First-principles data

formula	space group	system	theory	remark	result
Pb2CdS2Se	P1, triclinic	-	DFT (PBEsol)	doubtful: it relaxed to a cell whose proportions differ from the given one's by over 8%	lowest optical phonon at the zone centre (negative if imaginary) 34.73 cm⁻¹
MgPt2Ga	P4/mmm, tetragonal	Ag_Pt center, 1/16 substitution	r2SCAN meta-GGA	-	density of states within about 0.4 eV of the Fermi level 0.278 states/eV per atom
LaPd2Zn2	Fmmm, orthorhombic	-	DFT (PBEsol)	-	elastic Debye temperature 177.9 K
LiBC	P-6m2	-	LAK	-	density of states within about 0.4 eV of the Fermi level 0.037 states/eV per atom
Ga3PSb2	R3, rhombohedral	In_Ga center (site 3 of 4), 1/24 substitution	N12	doubtful: it includes the strain energy of another functional's geometry	substitution energy 0.55 eV
InCdTiCl6	P312, trigonal	-	r2SCAN meta-GGA	-	volume 28.8 Å³/atom
BaTiO3	C2221, orthorhombic	Y_Ba center (site 1 of 2), 1/6 substitution	r2SCAN meta-GGA	-	net spin moment of the cell 0.938 μB; largest spin moment on one atom 0.293 μB
Ba3ScTi2O9	P-3m1, trigonal	Zr_Ti center, 1/4 substitution	r2SCAN meta-GGA	-	lattice constant a 5.788 Å; lattice constant c 7.099 Å; mean distance from the doped site to its 6 nearest neighbours 2.094 Å; change in volume per atom 2.647 %
Ga3BN2As2	P1, triclinic	-	r2SCAN meta-GGA	-	volume 14.6 Å³/atom
TiTa2WN4	P3m1, trigonal	-	DFT (PBEsol)	-	volume 10.2 Å³/atom
Fe4CoGa2	R-3m, rhombohedral	-	DFT (PBEsol)	-	theoretical band gap 0.00 eV
La4PAsSb2	P2/m, monoclinic	Te_Sb center (site 2 of 2), 1/8 substitution	HSE06 hybrid DFT	-	density of states within about 0.4 eV of the Fermi level 0.117 states/eV per atom
alpha-MoB2	-	Sc_Mo center, 1/8 substitution	optPBE-vdW	-	substitution energy -2.98 eV
Cs2Rb2OAt2(100) surface	I4/mmm, tetragonal	film thickness 11.3 Å	HSE06 hybrid DFT	-	mean distance to the nearest neighbour 3.061 Å; distance between the film's outermost nuclei 8.912 Å; shortest distance between two atoms 2.673 Å
Ba2SrCl6(110) surface	Immm, orthorhombic	film thickness 8.2 Å	DFT (PBEsol)	-	surface energy 0.19 J/m2
MgZn7O8	C2	neutral O vacancy (site 1 of 4), 32-atom cell, from the pure elements	DFT-LDA	doubtful: it includes the strain energy of another functional's geometry	defect formation energy 4.29 eV